| Crystal | Space group | System | Functional | Remark | Seebeck coefficient at 300 K (doping 1e+18 per cm³) [μV/K] | Seebeck coefficient at 300 K (doping 1e+19 per cm³) [μV/K] | Seebeck coefficient at 300 K (doping 1e+20 per cm³) [μV/K] | Seebeck coefficient at 300 K (doping 1e+21 per cm³) [μV/K] |
|---|---|---|---|---|---|---|---|---|
| Ca2(Se2O5)(SeO3) | P-1 | holes | HSE06+SOC | The holes are so heavy that they may hop rather than move in bands, which the calculation assumes | 721 | 522 | 325 | 130 |
| CaUO4 | R-3m | electrons | HSE06+SOC | The electrons are so heavy that they may hop rather than move in bands, which the calculation assumes | -809 | -611 | -412 | -216 |
| AsCoTi | Pnma | mobile electrons | r2SCAN+SOC | The undoped crystal's own electrons and holes change the coefficient by 10 μV/K or more up to 10²⁰ per cm³ at 300 K, up to 10²¹ at 600 K and up to 10²¹ at 900 K, and the second set's often at heavier doping and lower temperature too. Those values hang on the overlap, and on giving electrons and holes the same relaxation time. r2SCAN can close a real gap. HSE06 gives these bands no gap | -4 | -5 | -14 | -39 |
| Ca2Ti7O16 | R-3 | electrons | HSE06+SOC | The electrons are so heavy that they may hop rather than move in bands, which the calculation assumes | -804 | -606 | -407 | -212 |
| LiH4IO6·H2O | P-1 | valence-band holes | r2SCAN+SOC | - | 683 | 485 | 289 | 108 |
| Cu2HgS2SiTe2 | C2 | valence-band holes | r2SCAN+SOC | The undoped crystal's own electrons and holes change the coefficient by 10 μV/K or more up to 10¹⁸ per cm³ at 600 K and up to 10¹⁹ at 900 K, and the second set's often at heavier doping and lower temperature too. Those values, of which some even have their sign reversed, hang on the gap, and on giving electrons and holes the same relaxation time. r2SCAN usually makes a gap too narrow. HSE06 gives these bands a gap of 0.96 eV | 393 | 211 | 96 | 72 |
| AgCa2O6Ta | P21/m | mobile electrons | HSE06+SOC | - | -555 | -359 | -176 | -63 |
| Ho(OH)3 | P63/m | holes | r2SCAN+SOC | - | 530 | 333 | 154 | 58 |
| KO3PdPr | C2/m | mobile electrons | r2SCAN+SOC | The undoped crystal's own electrons and holes change the coefficient by 10 μV/K or more up to 10¹⁸ per cm³ at 600 K and up to 10¹⁹ at 900 K, and the second set's often at heavier doping and lower temperature too. Those values hang on the gap, and on giving electrons and holes the same relaxation time. r2SCAN usually makes a gap too narrow. In the DFT code and without spin-orbit coupling, HSE06 gives these bands a gap of 2.33 eV | -605 | -407 | -214 | -47 |
| Al7S10 | R32 | mobile electrons | r2SCAN+SOC | - | -563 | -366 | -181 | -30 |
| F6MgPt | R-3 | valence-band holes | r2SCAN+SOC | The holes are so heavy that they may hop rather than move in bands, which the calculation assumes | 846 | 648 | 449 | 248 |
| CuMg2InS4 | I-42m | holes | HSE06+SOC | - | 668 | 471 | 279 | 121 |